We ran PET-OMAD-S (machine-learned potential) on ZrMoSiGe [Pmm2, No. 25] (remark: doubtful: it relaxed to a cell whose proportions differ from the given one's by over 8%) and found that its cell volume per atom is 17.0 A^3/atom. We ran PBEsol+D3(BJ) on Cs2K2Mg4SbAs3 [I4mm] (+0.75% biaxial strain in the (001) plane) and found that its cell volume per atom is 28.4 A^3/atom.